Calculated properties

PBEsol gives orthorhombic AlY₂Ge₃ (Pnma) a theoretical density of 5.73 g/cc, an energy above the convex hull of competing phases of 1 meV/atom and a DOS at E_F of 0.42 per eV per atom.